A15 Nb3Au, ε_biax = +3% in the (111) plane, all other strains zero by DFT (r2SCAN) => mean distance to the nearest neighbour 2.736 Å, shortest distance from Nb to its first shell of neighbours 2.660 Å, longest distance from Nb to its first shell of neighbours 3.323 Å
Au2 Ga1 (P63/mmc) by DFT-PBEsol => formation energy -0.10 eV/atom
In2Al4As3Sb3 (P3m1) by vdW-DF2 => lowest optical phonon at the zone centre (negative if imaginary) 29.18 cm⁻¹
Ag1 Ni1 Ti4 (P4/mmm), +2% biaxial strain parallel to (110) by PET-OMat-S (machine-learned potential) => volume 16.3 Å³/atom
Rh2 Ta1 V5 (P-4m2), +2% biaxial strain parallel to (001) by hybrid DFT (HSE06) => theoretical band gap 0.00 eV
Fe1 Zn6 (Fm-3m), +3% biaxial strain parallel to (111) by DFT (LDA) => energy relative to the unstrained cell 17.74 meV/atom, mean in-plane stress, positive in tension 6.655 GPa
L12 Pt3Al, +2% biaxial strain parallel to (111) by DFT-PBEsol => volume 14.8 Å³/atom
Ag5 In2 (Cccm) by DFT (r2SCAN) => lattice constant a 7.006 Å, lattice constant b 12.71 Å, lattice constant c 6.035 Å, density 9.503 g/cm³, mean distance to the nearest neighbour 2.865 Å
Cu2 Hg1 Sn1 Te4 (C2) by DFT-PBEsol => energy relative to the I-42m order 3.120 meV/atom
Nb1 Ni1 Pt2 (I4/mmm) by rev-vdW-DF2 => density of states within about 0.2 eV of the Fermi level 0.504 states/eV per atom, mean Fermi velocity 4.327 10⁵ m/s
Hf6CrSn2 (P-62m) by DFT (r2SCAN) => volume 20.8 Å³/atom
Te6 Ti1 W1 Zr1 (P-31m) by DFT (LDA) (remark: doubtful: it includes the strain energy of another functional's geometry) => energy relative to the P312 order 6.145 meV/atom
Al4 Ga2 P3 Sb3 (P-4m2) by DFT (r2SCAN) => volume 24.6 Å³/atom
Mg3 S2 Se4 Zn3 (P3m1), at a pressure of 4 GPa by DFT (r2SCAN) => hole mass (harmonic mean over directions) 0.467 m_e
Al1 C2 Nb2 Ti1 (P63/mmc) by hybrid DFT (HSE06) => lowest optical phonon at the zone centre (negative if imaginary) 77.22 cm⁻¹
zinc-blende CdSe (F-43m) by HSE12s => theoretical band gap 1.61 eV; vs measured: band gap = 1.7 eV (sphalerite, 300 K, direct)